Q: What does PBEsol ΔSCF on r2SCAN geometries give for the complex formed by a Ti atom occupying a Zr lattice site and an O interstitial (Ti$_{Zr}$–O$_{i}$) in m-zirconia (charge +2, atom: Zr with 8 O at 2.08 to 2.69 Å, 2.7 Å from the defect) (remark: such values missed their lab check, which had only other elements)?
A: The ΔE$_B$(Zr 3d) relative to the perfect crystal is 0.36 eV.

Task: estimate the PBEsol ΔSCF on HSE06 geometries result for a Zr atom (bonded to 6 O at 2.04 to 2.28 Å; 3.8 Å from the defect's centre; 1.4 Å into the orthorhombic Hf0.5Zr0.5O2 from the interface) at an O vacancy with added H (charge +3; 1.4 Å into the amorphous SiO2 from the interface) in a stack of orthorhombic Hf0.5Zr0.5O2(100) on amorphous SiO2 (remark: atoms' shifts narrowly missed their lab check; one small model of the interface; the alloy is an ordered stand-in; includes a wider rearrangement of the stack; atoms move off their sites; the passivant doesn't stay bonded at the defect).
Answer: XPS binding-energy shift of Zr 3d from the same atom's defect-free value 1.13 eV, initial-state Zr 3d binding energy shift relative to the same atom in the defect-free structure 1.15 eV and final-state relaxation contribution to the Zr 3d BE shift vs. the same atom with no defect -0.02 eV